Calculations on AgZnInS3 (Cm) with PBEsol yield a bulk modulus of 67 GPa. With PET-OMAD-S (machine-learned potential), we obtain for TiZnSi (Cmcm) a bulk modulus of 115 GPa.